carborundum (SiC) (space group No. 216), Ti substituting for Si at the C core of the Lomer edge dislocation, Burgers vector 1/2⟨110⟩, line along ⟨110⟩, glide plane (001), core structure: 5/7 ring, one defect per 12.3 Å of line
functional: r²SCAN
remark: this method missed its lab check in Si; the crystal between the cell's cores is strongly sheared
binding energy to the dislocation in charge state 0 (positive = attractive): 1.31 eV